Q: What does r2SCAN+D3(BJ) give for a (11-20) slab of ordered Mg0.25Cd0.5Zn0.25Se (P3m1) (film 8.4 angstroms in thickness) (remark: doubtful: it includes the strain energy of another functional's geometry)?
A: The surface energy per unit area is 0.5 J m⁻².

Q: What does vdW-DF3-opt1 give for a (11-20) slab of InSc4C2S (P-6m2) (film 6.7 angstroms in thickness) (remark: doubtful: it includes the strain energy of another functional's geometry)?
A: The surface energy per unit area is 1.6 J m⁻².

Task: estimate the DFT-HSE06 result for a (11-20) slab of Eu2O2S (P-3m1) (film 5.8 angstroms in thickness) (remark: doubtful: it includes the strain energy of another functional's geometry).
Answer: surface energy per unit area 1.1 J m⁻²

Q: What does HSEsol give for a (010) slab of ordered HgSe0.6Te0.4 (Imm2) (film 11.1 angstroms in thickness) (remark: doubtful: it includes the strain energy of another functional's geometry)?
A: The surface energy per unit area is 0.2 J m⁻².

Task: estimate the EAM (force field) result for a (001) slab of Fe-Co-Ni compound FeCo4Ni4 (I4/mmm) (film 3.5 angstroms in thickness).
Answer: surface energy per unit area 2.0 J m⁻²

Q: What does PET-OMat-S (machine-learned potential) give for a (110) slab of RbUAuSe3 (rubidium uranium gold selenide) (Cmcm) (film 11.9 angstroms in thickness)?
A: The surface energy per unit area is 0.4 J m⁻².

Task: estimate the DFT-HSE06 result for the (100) surface of Pt3In (I4/mmm) (6.1 Å film) (remark: doubtful: it includes the strain energy of another functional's geometry).
Answer: surface energy per unit area 1.6 J m⁻²

Q: What does DFT-PBEsol give for a (11-20) slab of LaOH (R-3m) (film 6.0 angstroms in thickness)?
A: The surface energy per unit area is 0.9 J m⁻².

Q: What does DFT-r2SCAN give for a (110) slab of strontium orthostannate (Cmce) (film 7.8 angstroms in thickness)?
A: The surface energy per unit area is 1.2 J m⁻².

Q: What does DFT-PBEsol give for a (110) slab of zinc(II) selenide (P4_2/mnm) (film 12.1 angstroms in thickness) (remark: doubtful: the cell's symmetry or starting geometry may have kept it from a lower structure)?
A: The surface energy per unit area is 1.2 J m⁻².
When ZnSe (F-43m) is measured, the surface energy is 0.6 J/m² ((110) face, fracture energy, fracture experiments).

Q: What does DFT-PBEsol give for a (11-20) slab of LiSrP (lithium strontium phosphide) (P6_3/mmc) (film 6.5 angstroms in thickness)?
A: The surface energy per unit area is 1.0 J m⁻².

Task: estimate the WC result for the (110) surface of Mg2Rh (I4/mmm) (8.9 Å film) (remark: doubtful: it includes the strain energy of another functional's geometry).
Answer: surface energy per unit area 1.4 J m⁻²

Task: estimate the vdW-DF2 result for the (10-10) surface of PdNi2 (P-3m1) (6.7 Å film) (remark: doubtful: it includes the strain energy of another functional's geometry).
Answer: surface energy per unit area 1.2 J m⁻²

Task: estimate the MACE-MPA-0 (machine-learned potential) result for the (100) surface of LaCuNiGe2 (P4/nmm) (8.4 Å film).
Answer: surface energy per unit area 1.1 J m⁻²

Task: estimate the DFT-r2SCAN result for a (100) slab of Ba-Cu-Sn compound BaCuSn (P4/nmm) (film 7.0 angstroms in thickness).
Answer: surface energy per unit area 0.7 J m⁻²

Q: What does DFT-HSE06 give for a (100) slab of Ba2HgSb2 (barium mercury antimonide) (Cmc2_1) (film 4.9 angstroms in thickness)?
A: The surface energy per unit area is 0.5 J m⁻².

Q: What does HISS give for a (010) slab of ordered In0.2Ga0.4Al0.4Sb (Cm) (film 8.8 angstroms in thickness) (remark: doubtful: it includes the strain energy of another functional's geometry)?
A: The surface energy per unit area is 0.6 J m⁻².

Task: estimate the SCAN+rVV10 result for a (100) slab of SrPtAl2Si (strontium platinum aluminum silicide) (I4mm) (film 8.4 angstroms in thickness) (remark: doubtful: it includes the strain energy of another functional's geometry).
Answer: surface energy per unit area 1.4 J m⁻²

Q: What does WC give for a (110) slab of Ti-Zn compound Ti8Zn (I4/mmm) (film 12.2 angstroms in thickness) (remark: doubtful: it includes the strain energy of another functional's geometry)?
A: The surface energy per unit area is 2.1 J m⁻².

Q: What does DFT (LDA) give for a (001) slab of YSeO3F (P2_1/c) (film 10.6 angstroms in thickness) (remark: doubtful: it includes the strain energy of another functional's geometry)?
A: The surface energy per unit area is 0.7 J m⁻².

Q: What does DFT-HSE06 give for the (11-20) surface of CdZn2STe2 (P3m1) (4.2 Å film)?
A: The surface energy per unit area is 0.2 J m⁻².

Q: What does DFT-HSE06 give for the (010) surface of Sc6Cu5Zn (Cmmm) (13.7 Å film) (remark: doubtful: it includes the strain energy of another functional's geometry)?
A: The surface energy per unit area is 1.4 J m⁻².

Task: estimate the DFT-r2SCAN result for a (010) slab of RuSeTe (P2_1/c) (film 12.3 angstroms in thickness).
Answer: surface energy per unit area 1.1 J m⁻²

Q: What does HSE12s give for a (110) slab of CrFeSb4 (chromium iron antimonide) (P2/m) (film 11.1 angstroms in thickness) (remark: doubtful: it includes the strain energy of another functional's geometry)?
A: The surface energy per unit area is 0.0 J m⁻².